Simulation summary

A15 Cr3Pt, at 5 GPa
functional: r2SCAN
average DOS within approximately ±0.2 eV of the Fermi level: 1.371 states/eV per atom

Zr3Ru2Pt (P4/mmm)
functional: OFR2
remark: doubtful
average DOS within approximately ±0.2 eV of the Fermi level: 0.642 states/eV per atom

CoAu5 (P4/mmm)
functional: PBEsol
average DOS within approximately ±0.2 eV of the Fermi level: 0.719 states/eV per atom
spin polarisation near the Fermi level: -64.66 %
Hill-averaged shear modulus G_H: 29.91 GPa
VRH-averaged elastic modulus E: 84.96 GPa
c11: 218.2 GPa
c12: 154.8 GPa

Ga3SbAs4 (P3m1)
functional: SCAN
average DOS within approximately ±0.2 eV of the Fermi level: 0.290 states/eV per atom

ZnSnBi2 (Pmmn)
functional: optB88-vdW
average DOS within approximately ±0.2 eV of the Fermi level: 0.486 states/eV per atom

Fe2PtNiN (P4/mmm)
functional: v2-sregTM
average DOS within approximately ±0.2 eV of the Fermi level: 0.673 states/eV per atom
spin polarisation near the Fermi level: -67.17 %
highest spin magnetic moment among all atomic sites: 2.683 μ_B

NbNi7 (Fm-3m)
functional: r2SCAN
remark: doubtful
average DOS within approximately ±0.2 eV of the Fermi level: 0.915 states/eV per atom
spin polarisation near the Fermi level: -70.31 %
highest spin magnetic moment among all atomic sites: 0.959 μ_B

CdIn7 (Fm-3m)
functional: LDA
remark: doubtful
average DOS within approximately ±0.2 eV of the Fermi level: 0.387 states/eV per atom

CrV3P4 (Pm), +2% biaxial strain in the (001) plane, other dimensions held
functional: PBEsol
average DOS within approximately ±0.2 eV of the Fermi level: 0.562 states/eV per atom
elastic strain energy: 11.60 meV atom⁻¹
average in-plane stress (tensile positive): 7.057 GPa

AuCu2GeTe4 (I-42m), +1% biaxial strain in the (001) plane
functional: PBEsol
average DOS within approximately ±0.2 eV of the Fermi level: 0.449 states/eV per atom
elastic strain energy: 0.941 meV atom⁻¹
average in-plane stress (tensile positive): 0.544 GPa

Ga4BP4Sb (R3m)
functional: r2SCAN
average DOS within approximately ±0.2 eV of the Fermi level: 0.075 states/eV per atom

BaPtCdGa2 (I-4m2), -2.25% uniaxial strain along [110]
functional: PBEsol
average DOS within approximately ±0.2 eV of the Fermi level: 0.668 states/eV per atom
elastic strain energy: 1.240 meV atom⁻¹
longitudinal stress in uniaxial tension (+) or compression (−): -0.780 GPa

FePd4Ni4 (I4/mmm), +3% biaxial strain in the (110) plane
functional: WC
average DOS within approximately ±0.2 eV of the Fermi level: 1.095 states/eV per atom
spin polarisation near the Fermi level: -68.82 %
highest spin magnetic moment among all atomic sites: 3.183 μ_B

Zr2InN (P63/mmc)
functional: PBEsol
average DOS within approximately ±0.2 eV of the Fermi level: 0.410 states/eV per atom

CrB2 (R-3m), +1.2% biaxial strain in the (10-10) plane
functional: r2SCAN
average DOS within approximately ±0.2 eV of the Fermi level: 0.381 states/eV per atom
elastic strain energy: 4.979 meV atom⁻¹
average in-plane stress (tensile positive): 8.462 GPa

Ni3AuIn2 (P6/mmm), -0.8% biaxial strain in the (0001) plane
functional: r2SCAN
average DOS within approximately ±0.2 eV of the Fermi level: 0.772 states/eV per atom
elastic strain energy: 1.766 meV atom⁻¹
average in-plane stress (tensile positive): -2.182 GPa

WNb2S4Se2 (P3m1)
functional: BEEF-vdW
average DOS within approximately ±0.2 eV of the Fermi level: 0.720 states/eV per atom

PbOsF6 (R-3m)
functional: LDA
remark: doubtful: the average over energy may be far from the value at the Fermi level itself, and can even change the other way
average DOS within approximately ±0.2 eV of the Fermi level: 0.853 states/eV per atom

Pd6AuCu (P4/mmm), +1.2% uniaxial strain along [001]
functional: r2SCAN+SOC
remark: doubtful
average DOS within approximately ±0.2 eV of the Fermi level: 1.013 states/eV per atom

ZnO (Pm-3m)
functional: SCAN+rVV10
average DOS within approximately ±0.2 eV of the Fermi level: 0.055 states/eV per atom

Cu3HgTe4 (P-43m)
functional: PBEsol
average DOS within approximately ±0.2 eV of the Fermi level: 0.556 states/eV per atom

BaCaTaNbO6 (F-43m), +1% uniaxial strain along [001]
functional: r2SCAN
average DOS within approximately ±0.2 eV of the Fermi level: 0.266 states/eV per atom
elastic strain energy: 1.302 meV atom⁻¹
longitudinal stress in uniaxial tension (+) or compression (−): 3.061 GPa

BaRu2AsP (I4mm)
functional: HSE12s
average DOS within approximately ±0.2 eV of the Fermi level: 0.256 states/eV per atom
Hill-averaged shear modulus G_H: 52.59 GPa
VRH-averaged elastic modulus E: 132.8 GPa
c11: 209.8 GPa
c12: 77.33 GPa
c13: 55.57 GPa

Co2AuSn (P4/mmm)
functional: PBEsol+SOC
average DOS within approximately ±0.2 eV of the Fermi level: 0.820 states/eV per atom
highest spin magnetic moment among all atomic sites: 0.643 μ_B
maximum absolute site-resolved orbital moment m_orb: 0.026 μ_B

NiCuAl4 (P3m1), -2% biaxial strain in the (10-10) plane
functional: SCAN+rVV10
average DOS within approximately ±0.2 eV of the Fermi level: 0.308 states/eV per atom

Ni3In2Te2 (C2/m)
functional: MS-B86bl
average DOS within approximately ±0.2 eV of the Fermi level: 0.460 states/eV per atom

InB3NP3 (Pm), at 12 GPa
functional: GFN1-xTB (tight binding)
average DOS within approximately ±0.2 eV of the Fermi level: 0.177 states/eV per atom

TaPd3 (Pmmn)
functional: MS1
average DOS within approximately ±0.2 eV of the Fermi level: 0.515 states/eV per atom

VRu4Ge3 (I4/mmm)
functional: PBEsol
average DOS within approximately ±0.2 eV of the Fermi level: 0.499 states/eV per atom
highest spin magnetic moment among all atomic sites: 0.749 μ_B

NbGe (Immm)
functional: LDA
average DOS within approximately ±0.2 eV of the Fermi level: 0.304 states/eV per atom
mean magnitude of the group velocity on the Fermi surface: 3.269 10⁵ m/s

CaTeSe2 (P4mm)
functional: LDA
remark: doubtful: the k-mesh, or the interpolation on it, may be too coarse
average DOS within approximately ±0.2 eV of the Fermi level: 0.032 states/eV per atom

CrFeSe2F2 (Pm)
functional: rev-vdW-DF2
average DOS within approximately ±0.2 eV of the Fermi level: 0.743 states/eV per atom
spin polarisation near the Fermi level: -49.03 %
highest spin magnetic moment among all atomic sites: 2.899 μ_B